First-principles data

* trigonal YSc3In4Al4N12 in No. 156: SevenNet-0+D3(BJ) (machine-learned potential) elastic Debye temperature 538.2 K